First-principles data

r²SCAN+D3(BJ)-ATM+SOC predicts that a 2D sheet of ZrTe₂ (space group R3̄m, rhombohedral) (1L nanosheet) (remark: doubtful) has an E_vac − EF of 4.89 eV. HISS gives a substitutional Cd impurity at the Al site (CdAl) in GaAl₂C (space group P6₃/mmc, hexagonal) (1/36 substitution) a DOS within ~0.4 eV of EF of 0.151 states/eV per atom. hybrid DFT (HSE06) gives the (100) RbNa₂SbO₄ surface (space group I4̄2m, tetragonal) (thickness t = 11.9 Å) an E_vac − E_VBM of 7.33 eV. hybrid DFT (HSE06) predicts that a neutral Ti-site vacancy (VTi) in Y₂TiNbSi₂ (space group P4̄m2, tetragonal) (supercell of 24 atoms) (remark: doubtful: the cells may be in different spin or electronic states, so their differences needn't come from the stated change) has a spin polarization near EF of 19.31 % and a total spin magnetic moment of the cell of 0.253 Bohr magnetons. DFT (r2SCAN) gives Ni₃AuC (space group Pm3̄m, cubic) a DOS within ~0.4 eV of EF of 0.840 states/eV per atom, a spin polarization near EF of -16.34 % and a maximum atom-resolved spin moment of 0.280 Bohr magnetons. DFT-PBEsol gives Zr₃TiAs₄ (space group P3m1, trigonal) (remark: without LO-TO splitting) a highest optical phonon frequency at Γ of 288 cm^-1. r²SCAN+SOC predicts that a neutral Ta-site vacancy (VTa) in TaW₆Al (space group P4/mmm, tetragonal) (supercell of 32 atoms) has a DOS within ~0.4 eV of EF of 0.629 states/eV per atom. DFT (r2SCAN) gives a neutral Ta-site vacancy (VTa) (6-fold site) in Ta₃Ge₂ (space group P4/mbm, tetragonal) (supercell of 30 atoms) a DOS within ~0.4 eV of EF of 0.387 states/eV per atom. r²SCAN+SOC gives the (101̄0) BaPd₂Au surface (space group R3̄m, rhombohedral) (thickness t = 6.7 Å) a DOS within ~0.2 eV of EF of 0.387 states/eV per atom. SG4 gives Nb substituting for Si in Ti3C2Si (space group P63/mmc) (1 in 8) a DOS within ~0.4 eV of EF of 0.365 states/eV per atom. DFT (r2SCAN) gives Sr₈Ag (space group I4/mmm, tetragonal) an atomic volume of 49.4 Å³/atom. DFT (LDA) predicts that a substitutional Zn impurity at the Al site (ZnAl) (site 2 of 4) in TiCo₂Ni₃Al₄ (space group P4mm, tetragonal) (25% Zn-doped) has a DOS within ~0.4 eV of EF of 0.643 states/eV per atom. DFT (r2SCAN) predicts that a substitutional Al impurity at the Ag site (AlAg) in 3R-AgInO₂ (1/16 substitution) has a lattice parameter a of 3.294 angstrom, a lattice parameter c of 18.88 angstrom, an average distance from the dopant site to its 2 nearest neighbors of 1.799 angstrom and a volume change per atom of 0.160 %. r²SCAN+D3(BJ) predicts that Ti₄Nb₂CN₅ (space group C2/m, monoclinic) has a DOS within ~0.4 eV of EF of 0.396 states/eV per atom. HSE12s predicts that YNi₂In (space group P6₃/mmc, hexagonal) has a DOS within ~0.2 eV of EF of 0.492 states/eV per atom. r²SCAN+rVV10 predicts that the (101) VRh surface (space group P4/mmm, tetragonal) (thickness t = 8.7 Å) (remark: doubtful: it includes the strain energy of another functional's geometry) has a specific surface energy of 2.81 J m-2. DFT-PBEsol gives the (010) MgZr₃Pt₂PdIn₂ surface (space group Amm2, orthorhombic) (thickness t = 13.1 Å) a DOS within ~0.2 eV of EF of 0.844 states/eV per atom. DFT-PBEsol gives a neutral H interstitial (Hᵢ) in CaPt₄Ag (space group F4̄3m, cubic) (24-atom supercell, elemental reference states) an energy of formation of 0.16 eV. PET-OMat-S (machine-learned potential) predicts that a substitutional Cu impurity at the Ga site (CuGa) in Ga₂S₂Te (space group I4₁md, tetragonal) (1/16 substitution) has a substitution energy of 2.00 eV. HSE12s predicts that Ta₅BGe₃ (space group P6₃/mcm, hexagonal) has a DOS within ~0.4 eV of EF of 0.354 states/eV per atom. DFT (r2SCAN) gives a neutral Y-site vacancy (VY) in Y₁₂Ni₆Sn (space group Im3̄, cubic) (38-atom supercell, elemental reference states) an energy of formation of 2.62 eV. optB88-vdW predicts that the (100) Sr₃Cu₂Ga₇ surface (space group C2/m, monoclinic) (thickness t = 13.7 Å) has an E_vac − EF of 2.83 eV. r²SCAN+D3(BJ) gives the (010) In₃Al₂As₄Sb surface (space group Imm2, orthorhombic) (thickness t = 6.4 Å) a CBM depth below vacuum of 4.70 eV. hybrid DFT (HSE06) predicts that Cu substituting for Ag (site 2 of 3) in PtAg5 (space group P-6m2) (1 in 20) (remark: doubtful) has a DOS within ~0.4 eV of EF of 0.289 states/eV per atom.